Computed values

crystal & space group & system & functional & remark & result \\
\hline
MnPt2Se6 & C2/m & sheet, 1 layer & HLE16 & - & ionization potential (IP) 6.70 eV \\
Na4CoO4 & P-1 & neutral Na vacancy (site 3 of 4), 36-atom cell & DFT (PBEsol) & not the ground state & total magnetization of the cell 19 μB; largest on-site spin moment 2.914 μB \\
ScInSnF6 & P3, #143 & nanosheet, 2-layer slab & r²SCAN+rVV10 & doubtful & computed minimum direct band gap 2.912 eV \\
CuBiO3(100) slab & Pnma, #62 & slab thickness = 13.2 Å & DFT (PBEsol) & - & average nearest-neighbor distance 1.939 Å; film thickness measured between the outermost atomic centers 11.23 Å; closest atom–atom distance 1.831 Å \\
Ga2AlAs3 & Cc, #9 & - & DFT (PBEsol) & - & incompressibility 70 GPa \\
HfTaGe & I4/mmm, #139 & substitutional Pb impurity at the Ge site, 1 of 10 replaced & r2SCAN meta-GGA & - & a-axis length 3.876 Å; unit-cell edge length c 14.80 Å; mean dopant-site bond length (CN = 9) 2.903 Å; volumetric strain based on volume per atom 1.758 % \\
BaAg2InSe4 & I-42m, #121 & - & PET-MAD-S 1.6 (machine-learned potential) & without LO-TO splitting & highest Γ-point phonon frequency 204 1/cm \\
HfZr2MoC4 & R3m & (11-20) surface, 8.1 Å film & r²SCAN+SOC & - & computed band gap 0.00 eV \\
teepleite (Na2H4BO4Cl) & - & - & PBEsol+D3(BJ) & doubtful: it includes the strain energy of another functional's geometry & E_f -1.69 eV per atom \\
USeO5 & P21/m, #11 & nanosheet, 1L & rVV10 & doubtful & average electron effective mass 7.53 m_e \\
α-lithium azide(010) slab & - & slab thickness = 11.5 Å & optB86b-vdW & doubtful: it includes the strain energy of another functional's geometry & surface energy σ 0.35 J m⁻² \\
Y3Ir2In4 & P-6, #174 & substitutional Au impurity at the Ir site (next to 3 In and 6 Y), 25% Au doping & DFT (PBEsol) & - & density of states within about 0.4 eV of the Fermi energy 0.512 states/eV per atom \\
Y4ScCu5 & P4/mmm & (110) surface, 4.8 Å film & DFT (PBEsol) & - & computed band gap 0.00 eV \\
IrRh4(110) slab & I4/m, #87 & slab thickness = 4.2 Å & DFT (PBEsol) & - & surface energy σ 3.09 J m⁻² \\
NiCu2Zn3 & P-3m1 & (10-10) surface, 7.1 Å film & HSE06 hybrid DFT & - & workfunction 4.51 eV \\
MgGa2 & P63/mmc & (0001) surface, 13.6 Å film & optB86b-vdW & - & workfunction 4.55 eV \\